Computed values

formula & case & method & remark & result \\
\hline
gaseous OsF4 & name: osmium tetrafluoride & r2SCAN-D4//ωB97X-D3(BJ) & not checked against measurements; a ground state's spin is unsure & vertical ionization energy 11.04 eV; adiabatic ionization energy 10.75 eV; vertical electron affinity 3.65 eV; adiabatic electron affinity 3.75 eV \\
amorphous In2O3 & O atom (bonded to 4 In at 2.06 to 2.22 Å), pristine, quenched model 2 & LAK on r2SCAN geometries & such values missed their lab check; a learned potential made the glass & quadrupole coupling C_Q of ¹⁷O -2.36 MHz \\
amorphous indium gallium zinc oxide with an atomic ratio of In:Ga:Zn = 2:1:1 & O atom (bonded to 3 In; 3.56 Å from the defect) at an O vacancy holding one H (charge -1; as H on metal; the missing O was bonded to 2 In and 2 Zn; nearest metals Zn at 1.5 Å, In at 2.1 Å, In at 2.2 Å, Zn at 2.4 Å and In at 3.4 Å) & LAK on r2SCAN geometries & such values missed their lab check; a learned potential made the glass; it may ionize in a larger cell; metals trap two of the electrons, and in HSE06 such forms are almost never as stable as charge +1 & quadrupole coupling C_Q of ¹⁷O 3.18 MHz \\
polar orthorhombic (space group No. 29) ZrO2 co-substituted with La (3.12% of cation sites) and Y (3.12% of cation sites) plus compensating O-site vacancies (1.56% of O sites) & stress-free, single Zr30LaYO63 special quasirandom structure, collective polarization reversal through the nonpolar tetragonal intermediate & r2SCAN meta-GGA & the same calculation in r2SCAN+rVV10 missed its lab check; real films switch at far lower fields & intrinsic coercive field from the path's steepest slope (forward) 7.9 MV/cm; intrinsic coercive field from the path's steepest slope (backward) 4.1 MV/cm \\
Cl-segregated Mo(110)/3C-SiC(111) coincidence interface, Si-terminated & 0.84 nm² of interface per solute atom, surface cell ratio 6:5, relative rotation 19.5°, residual SiC strain 2.3% / 0.2% & r2SCAN meta-GGA & this method missed its lab check; an idealized interface, with no sites tried inside the SiC & Rice-Wang change in the work of separation per solute atom (negative if embrittling) (solute on the Mo fracture surface) -3.91 eV; change in the work of separation per area (solute on the Mo fracture surface) -0.74 J/m² \\
substrate-free ZrO2 film with a thickness of 6 cation layers, cut parallel to the (001) plane of the polar Pca21 crystal & P along [001], double-sided H2O adsorption (2 per face) with 1 H⁺ removed at P+ and re-adsorbed at P−, all per 27 Å² cell & r2SCAN+rVV10 & not checked against measurements; sensitive to the arrangement of H & vacuum level at the polarization's positive face minus that at its negative face 0.50 eV \\
gaseous Se(SH)⁺ & triplet, cation of: (sulfanyl)selenium & PBE0-D3(BJ)//ωB97X-D3(BJ) & the singlet is spin-contaminated, so the true gap may differ much; a ground state's spin is unsure & electronic energy of the singlet relative to the triplet 0.03 eV \\
bare Cu(111) slab & inhibitor layer of methanesulfonic acid (bound by MeSO3H → CH3SO3* + ½ H2), surface cell area 1.48 nm² & optB88-vdW//r2SCAN+rVV10 & r2SCAN+rVV10 missed its lab check on layers' densities and losses & reaction energy per added molecule (from 4 to 4.7 per nm²) -0.94 eV; reaction energy per added molecule (from 4.7 to 5.4 per nm²) -0.43 eV; reaction energy per added molecule (from 5.4 to 6.1 per nm²) 0.89 eV \\